Computed values

| crystal | symmetry | method | result |
|---|---|---|---|
| monoclinic Zr₂Hf₃CaN₆ | C2/m, monoclinic | r²SCAN | average Bader volume per Ca atom 10.5 Å3; average Bader volume per Hf atom 10.8 Å3; average Bader volume per Zr atom 12.3 Å3; average Bader volume per N atom 13.0 Å3 |
| triclinic Ta₂Se₃S₆ | P1̄, triclinic | r2SCAN+rVV10 | nearest-neighbour Se–S distance 2.22 angstrom; nearest-neighbour Ta–S distance 2.31 angstrom; shortest Se–Se distance 2.32 angstrom |
| Ba4MnTa3O12 | Im-3m | r2SCAN+U | reflectivity for light of wavelength 450 nm 13 %; reflectivity for light of wavelength 550 nm 10 %; reflectivity for light of wavelength 633 nm 10 %; reflectivity for light of wavelength 650 nm 10 % |
| rhombohedral Sc₃Li₄SbS₈ | R3̄m, rhombohedral | r²SCAN | calculated bandgap energy 1.27 eV |
| tetragonal Al₂AuPt | P4mm, tetragonal | r²SCAN | interband ε_2 at 3 eV 22; interband ε_2 at 5 eV 8.6 |
| Ag5SbTe4 | C2/m | r2SCAN+rVV10 | second-order elastic constant C46 -6.5 GPa |
| rhombohedral Sn₃TeS₈ | R3̄m, rhombohedral | r2SCAN+rVV10 | B/G ratio 1.69; longitudinal sound velocity 3.74 km/s; transverse wave speed c_T 2.15 km/s; mean acoustic wave velocity 2.39 km/s; Θ_D 248 K; theoretical minimum κ_L 0.54 W/(m K) |
| orthorhombic RhZrY | Pmmn, orthorhombic | r²SCAN | interband ε_2 at 0.5 eV 57; interband ε_2 at 0.75 eV 43; interband ε_2 at 1 eV 31; interband ε_2 at 1.25 eV 25; interband ε_2 at 1.5 eV 27; interband ε_2 at 2 eV 18 |
| triclinic La₂S₆O₂₁ | P1̄, triclinic | r²SCAN | second-order elastic constant C45 -4.0 GPa; second-order elastic constant C46 -4.7 GPa; second-order elastic constant C56 3.0 GPa |
| rhombohedral IrRbS₂ | R3m, rhombohedral | r²SCAN | hull distance 6 meV per atom; cohesive energy (E_coh) 4.28 eV/atom; volumetric mass density 6.68 g cm⁻³; DFT+SOC formation energy -0.835 eV/atom |
| monoclinic NiMgSi₂O₆ | C2/c, monoclinic | r2SCAN+U | electron effective mass 13.00 m_0 |
| rhombohedral NbCu₃Te₃Se | R3m, rhombohedral | r2SCAN+rVV10 | m*_DOS (electrons) 2.3 m_0; effective density of states in the conduction band at 300 K 8.8e+19 cm⁻³; energy of the next conduction band above the lowest one 0.43 eV; effective hole mass 0.46 m_0; m_h* (DOS) 0.45 m_0; hole effective density of states (Nv) at 300 K 7.5e+18 cm⁻³ |
| rhombohedral ordered Ba₀.₇₅Sr₀.₂₅Mg₂ | R3m, rhombohedral | r²SCAN | 400–700 nm absorption cross section per volume of a sphere in water in the small-particle limit 31 μm²/μm³; 700–1350 nm absorption cross section per volume of a sphere in water in the small-particle limit 4.6 μm²/μm³ |
| monoclinic SnCe₂Cs₂S₆ | C2/m, monoclinic | r2SCAN+rVV10 | nearest-neighbour Ce–S distance 2.74 angstrom; nearest-neighbour Sn–S distance 2.86 angstrom; nearest-neighbour Cs–S distance 3.50 angstrom |
| trigonal Np₂AsH₂Se | P3̄m1, trigonal | r²SCAN | density of states at the Fermi level with spin-orbit coupling 0.69 per eV per atom |
| orthorhombic Al₇Cu₅Y | Imm2, orthorhombic | r²SCAN | mean atomic volume 14.6 A^3/atom |
| orthorhombic Zn₆Cu₆Sc | Immm, orthorhombic | r²SCAN | 400–700 nm absorption cross section per volume of a sphere in water in the small-particle limit 21 μm²/μm³; 700–1350 nm absorption cross section per volume of a sphere in water in the small-particle limit 2.5 μm²/μm³ |
| CsNaSi2O5 | Pna21 | r²SCAN | m*_DOS (electrons) 0.46 m_0; effective density of states in the conduction band at 300 K 7.7e+18 cm⁻³; energy of the next conduction band above the lowest one 0.47 eV; effective hole mass 48 m_0; m_h* (DOS) 23 m_0; hole effective density of states (Nv) at 300 K 2.9e+21 cm⁻³ |
| monoclinic SnCuLiO₄ | C2/m, monoclinic | r²SCAN | valence-band hole effective mass at an angle of 22° to the reciprocal axis c* 1.4 m_0; m_h* along b 3.9 m_0; hole effective mass at 3° from [101̄] 15 m_0 |
| rhombohedral Mn₃Cu₃S₈ | R3̄m, rhombohedral | r²SCAN | site-projected magnetic moment of Mn 3.21 Bohr magnetons |
| BaSr2Sn3O9 | C2 | r²SCAN | volumetric mass density 6.63 g cm⁻³ |
| tetragonal AgZr₂HfN | P4/mmm, tetragonal | r²SCAN | 5d-projected local density of states at the Fermi level per eV per hafnium atom 0.63; 4d-projected local density of states at the Fermi level per eV per zirconium atom 0.70; 4d-projected local density of states at the Fermi level per eV per silver atom 0.10; 2p-projected local density of states at the Fermi level per eV per nitrogen atom 0.045 |
| tetragonal InCu₃Ba₂Ge₄ | P4̄m2, tetragonal | r²SCAN | mean atomic volume 21.2 A^3/atom |
| hexagonal Zn₃YN₃ | P6₃/mmc, hexagonal | GW (G0W0 from r2SCAN) | quasiparticle renormalization factor Z at the VBM 0.76; Z_CBM 0.80 |